Calculated properties

PET-OMat-S (machine-learned potential) predicts that ZrRuSi2 (R-3m) has an elastic constant C44 of 74.16 GPa, a Poisson's ratio (Hill average) of 0.330, a longitudinal speed of sound in a polycrystal of 6.043 km/s, a transverse speed of sound in a polycrystal of 3.042 km/s and an elastic Debye temperature of 404.2 K.